Calculations on the gas-phase dissociative electron attachment e⁻ + InCl2(dmp) → InCl(dmp) + Cl⁻ (dmp: 3-dimethylaminopropyl) with r2SCAN-D4//ωB97X-D3(BJ) (remark: not checked against measurements) yield a thermochemical threshold energy at 0 K of 0.57 eV.
With rev-vdW-DF2//r2SCAN+rVV10, we obtain for the reaction Hf(OtBu)4 → C16H35HfO4* + H* (by C-H scission; Hf(OtBu)4 = tetrakis(tert-butoxo)hafnium) at a full inhibitor layer of ethanol (bound by EtOH → C2H5O* + ½ H2; 5.7 per nm²) on clean (0001) facet of Ru (slab cell with a surface area of 1.57 nm²) (remark: not checked against measurements; the inhibitors move aside, over an unknown barrier) a transition-state energy (relative to the separated reactants) of 1.37 eV, an activation barrier (from the adsorbed state) of 2.09 eV, a shift of the transition-state energy by the inhibitor (inhibited less uninhibited surface, each at its best site) of 2.91 eV and a reaction energy (from the separated reactants to the adsorbed products) of 1.09 eV.
Calculations on aqueous [Ni(C3H2O4)(OH)(H2O)3]⁻ (octahedral, triplet, ligand bound by 2 carboxyl O; ligand, in any protonation state: malonate) with ωB97M-V/SMD//B3LYP-D4 with no outer waters yield an intrinsic atomic orbital charge on Ni of 1.37 e, an intrinsic atomic orbital charge on the malonate ligand of -1.75 e, an intrinsic atomic orbital charge on the hydroxide ligand of -0.76 e, a mean intrinsic atomic orbital charge per water ligand of 0.05 e, an intrinsic atomic orbital charge on the most positive H of 0.428 e and a spin population on Ni of 1.77.
Calculations on a single Ir adatom at a close-packed step of Ir(100) with DFT (PBEsol) yield an energy at the step's foot relative to the terrace of -0.482 eV.
Calculations on monoclinic (P21/c) HfO2 with Ca on 6.25% of the cation sites and Mo on 6.25% of the cation sites (stress-free, one quasi-random Hf28Ca2Mo2O64 cell) with r2SCAN+rVV10 yield a mean static permittivity (at fixed strain) of 19.2, a lowest principal static permittivity (at fixed strain) of 15.5, a middle principal static permittivity (at fixed strain) of 20.5 and a highest principal static permittivity (at fixed strain) of 21.6.
With transition-state theory with Eckart tunneling on ωB97M-V//ωB97X-D3(BJ), we obtain for the gas-phase abstraction Ru(cymene)(tmm) + H → Ru(cyclo[C(CH(CH2)(CH3))CHCHC(CH3)CHCH])(tmm) + H2 (cymene: p-cymene, tmm: trimethylenemethane) (remark: not checked against measurements) a log10 of the rate constant in cm³ molecule⁻¹ s⁻¹ (100 °C, high-pressure limit) of -16.3, a log10 of the rate constant in cm³ molecule⁻¹ s⁻¹ (200 °C, high-pressure limit) of -15.2, a log10 of the rate constant in cm³ molecule⁻¹ s⁻¹ (300 °C, high-pressure limit) of -14.4 and a log10 of the rate constant in cm³ molecule⁻¹ s⁻¹ (400 °C, high-pressure limit) of -13.8.
Calculations on F_i–B_Ga in wurtzite GaN (P6_3mc) (lowest-energy structure taken separately for each charge) with r2SCAN meta-GGA (remark: not checked against measurements) yield a lowest principal value of the elastic dipole (positive if it expands the crystal) (charge 0) of -9.2 eV, a middle principal value of the elastic dipole (positive if it expands the crystal) (charge 0) of -6.3 eV and a highest principal value of the elastic dipole (positive if it expands the crystal) (charge 0) of 18.6 eV.
With r2SCAN on r2SCAN+rVV10 geometries, we obtain for a C atom (in C8H10O2Ru; bonded to 3 H and C; 5.6 Å above the adsorbate-free surface's top heavy atom) of the adsorbed product of the step Ru(dmbd)(CO)3 → Ru(dmbd)(CO)2* + CO* (dmbd = 2,3-dimethylbutadiene) on clean (100) surface of TiN (areal coverage of 0.86 per square nanometer) (remark: the product may have lower forms) a Bader charge of C (ground state) of -0.01 e.
Calculations on the point defect Ti_Hf in polar orthorhombic HfO2 (Pca2_1) (total spin moment of 1 μB in the +1 charge state and 0 μB in the 0 charge state) with DD-r2SCAN (remark: the same atoms are lower as another defect; from an extrapolated curve; such barriers missed their lab check, and real ones can be far lower) yield a classical capture barrier from the configuration-coordinate curves (hole capture at charge 0) of 0.02 eV and a Marcus capture barrier (hole capture at charge 0) of 0.03 eV.
Calculations on the point defect Ru_i in YAl3N4 (Cm) (ordered alloy) with r2SCAN meta-GGA (remark: the guest may have taken a host atom's site; this charge state isn't settled) yield a distance from the Ru atom to its nearest neighbour, N (charge +2) of 1.95 Å.
Calculations on a stack of amorphous SiO2 on monolayer MoS2 (interface #2) with HISS (remark: one small model of the interface; the same calculation in HSE06 missed its lab check) yield a valence band offset (VBM of monolayer MoS2 less that of amorphous SiO2) of 3.40 eV and a conduction band offset (CBM of amorphous SiO2 less that of monolayer MoS2) of 3.00 eV.
With r2SCAN + SOC + Boltzmann transport with a constant mean free path, we obtain for Y2CuGe6 (Amm2) (r2SCAN-optimized geometry with lattice parameters b < a < c) (remark: the same calculation in r2SCAN missed its lab check) an apparent carrier density from the size of the mean Hall coefficient at 295 K of 0.753 ×10²² cm⁻³ and a Hall mobility at 295 K per nm of mean free path of 3.35 cm²/(V s).
Calculations on Ge(OH)2F–SiH3 + H2O (aqueous Ge–Si cleavage, SiGe cluster model) (associative mechanism, in pure water, 3 extra water molecules treated explicitly) with PBE0-D3(BJ)/SMD//B3LYP-D4 (remark: this method missed its lab check; in ωB97M-V/SMD it lies below a neighboring minimum, so is no barrier from that side) yield a Gibbs energy of the second transition state relative to the separated reactants (Ge-Si breaks, 25 °C) of 168.1 kJ/mol.
Calculations on a lone copper adatom at a close-packed step on Cu(100) whose edge has tin in every second site with transition-state theory on PBEsol with r2SCAN+rVV10's prefactor (remark: the same calculation in r2SCAN+rVV10 missed its lab check on barriers; the adatom is metastable, as it's lower once it enters or rearranges the surface; the added element's arrangement is assumed; the prefactor is assumed, and may be tenfold off) yield a rate per path of descending the step by exchange (25 °C) of 1e+08 s⁻¹, a rate per path of descending the step by exchange (100 °C) of 8.5e+08 s⁻¹, a rate per path of descending the step by exchange (250 °C) of 9.3e+09 s⁻¹ and a rate per path of descending the step by exchange (400 °C) of 3.5e+10 s⁻¹.
With RPBE, we obtain for Au self-diffusion along the Σ11 (113)[1-10] symmetric tilt grain boundary in fcc Au (remark: the same calculation in r2SCAN missed its lab check) a formation energy of the Au vacancy of 0.31 eV and a formation energy of the Au self-interstitial of 1.52 eV.
Calculations on wurtzite ZnO with 33.3% Mg on the cation sublattice (ε = +1% (biaxial), (0001) film, Zn32Mg16O48 SQS supercell, collective wurtzite-to-wurtzite inversion via the layered-hexagonal geometry) with r2SCAN+rVV10 (remark: not checked against measurements) yield a switching barrier of 146.3 meV per formula unit and an energy of the reversed state relative to the start, with the dopants left in place of -0.1 meV per formula unit.